Calculated properties

| Crystal | Case | Method | d_min(C-Ir) [Å] | Q_Bader of solute C [e] | Atomic volume of the C solute (Voronoi) [Å3] |
|---|---|---|---|---|---|
| interstitial C at an asymmetric Σ75 (3 -4 0)/(2 -11 10) GB in fcc Ir, 52.2° | MLFF-screened site, rank 2 out of 160 counting from the most stable, areal solute concentration 0.9 atoms/nm² | DFT-r2SCAN | 1.93 | -0.48 | 11.2 |